Computed values

r²SCAN gives SrY3Rh8 [R3m, rhombohedral] a volume per atom of 17.9 Å³ per atom.

r2SCAN+U predicts that K2Cu3FeF12 [P-1, triclinic] has a volume per atom of 14.4 Å³ per atom.

r2SCAN+rVV10 predicts that CsTl5Bi2 [Immm] has a volume per atom of 35.7 Å³ per atom.

r²SCAN predicts that Y4MgRuZn2 [R-3m, rhombohedral] has a volume per atom of 22.8 Å³ per atom.

r²SCAN predicts that Ba2MgAu3 [Fmmm, orthorhombic] has a volume per atom of 29.5 Å³ per atom.

r²SCAN predicts that La4Ni2InGe4 [C2/m, monoclinic] has a volume per atom of 22.8 Å³ per atom.

r²SCAN predicts that Cu3Ti4O12 [Im-3, cubic] has a volume per atom of 10.3 Å³ per atom.

r2SCAN+rVV10 predicts that CuMgIn2Te4 [I-42m] has a volume per atom of 33.2 Å³ per atom.